Calculated properties

According to MACE-MPA-0 (machine-learned potential), ordered Ge0.8Sn0.2 (#160) has a lowest optical phonon at the zone centre (negative if imaginary) of 37.02 cm⁻¹.

At the GGA-PBEsol level, Rh (#166) shows a density of states within about 0.2 eV of the Fermi level of 1.478 states/eV per atom and a mean Fermi velocity of 4.102 10⁵ m/s.

At the HSE06 level, ordered SnS0.5Se0.5 (#141) (pressurized to 2 GPa) (remark: without LO-TO splitting) shows a top optical phonon of 173 cm⁻¹.

According to r²SCAN, Ti3Cu4 (#139) ((001)-plane biaxial strain: +2%) has a lattice constant a of 3.177 Å, a lattice constant c of 19.42 Å, a density of 6.740 g/cm³, a mean distance to the nearest neighbour of 2.601 Å, a shortest distance from Ti to its first shell of neighbours of 2.617 Å and a longest distance from Ti to its first shell of neighbours of 3.177 Å. In experiments on unstrained Ti3Cu4 (Ti3Cu4 type, I4/mmm), a = 3.12 Å.

At the vdW-DF2 level, Hf5TiMo2Ga4 (#8) shows a density of states within about 0.4 eV of the Fermi level of 0.494 states/eV per atom.

According to PET-OMat-S (machine-learned potential), Y2Rh2In (#71) has a volume of 21.6 Å³ per atom.

According to MACE-MPA-0 (machine-learned potential), Ag2InBSe4 (#82) has a bulk modulus of 53 GPa.

According to HSE06, Hf5Ru3 (P4/mmm) has a lowest optical phonon at the zone centre (negative if imaginary) of 52.00 cm⁻¹.

At the PET-OMat-S (machine-learned potential) level, Pb2Se3S (R-3m) shows a transverse speed of sound in a polycrystal of 1.394 km/s and an elastic Debye temperature of 150.3 K.

At the LDA level, Cs2O8IBr (I-4m2) (+1.5% biaxial strain in the (001) plane) shows a theoretical smallest direct gap of 2.642 eV.

According to HSE06, HfTaN2 (#194) (remark: doubtful: it includes the strain energy of another functional's geometry) has an energy of formation of -1.37 eV per atom.

According to PET-OMat-S (machine-learned potential), Nb3V2Cr (#65) has an energy of formation of 0.06 eV per atom.

According to r²SCAN, Mg2HfZn6 (#191) has a resistivity from phonons at 300 K (in the basal plane) of 33.13 μΩ cm, a resistivity from phonons at 300 K (along c) of 20.62 μΩ cm, an electron-phonon coupling constant λ of 0.820 and an electrons' mean free path at 300 K of 4.189 nm.

At the BEEF-vdW level, TaVCrRu (P4mm) shows an energy of formation of -0.25 eV per atom.

At the PET-OMAD-S (machine-learned potential) level, PdCu2In (#123) shows a bulk modulus of 135 GPa.

At the GGA-PBEsol level, AgIn3P2Te2 (#115) shows a shear modulus (Hill average) of 19.82 GPa, a Young's modulus (Hill average) of 53.01 GPa, an elastic constant C11 of 84.93 GPa, an elastic constant C12 of 31.81 GPa, an elastic constant C13 of 45.39 GPa and an elastic constant C33 of 73.82 GPa.

According to HSE06, PtAu2 (#164) has a density of states within about 0.2 eV of the Fermi level of 0.322 states/eV per atom and a mean Fermi velocity of 10.41 10⁵ m/s.

According to HSE06, PdTl2Cl6 (#225) has a theoretical band gap of 2.28 eV.

According to PBEsol0, KIrS2 (P-3m1) has a bulk modulus of 84 GPa.

According to HSE06+D3(BJ), SeIBr (P1) has a highest zone-centre vibration of the computed cell of 279.6 cm⁻¹.

At the HSE06 level, InAlPAs (#25) shows a theoretical smallest direct gap of 1.881 eV.

At the r²SCAN level, KInP2S6 (#44) shows a highest zone-centre vibration of the computed cell of 649.6 cm⁻¹ and an energy of mixing from InPS3 and KPS3 in the Immm structure of -3.276 meV/atom.

At the r²SCAN level, VCo3Se4 (#215) shows a density of states within about 0.2 eV of the Fermi level of 0.630 states/eV per atom.

At the LDA level, Cs2Cd2SPo2 (#12) (under uniaxial strain of +3% in the [001] direction) shows a volume of 37.2 Å³ per atom.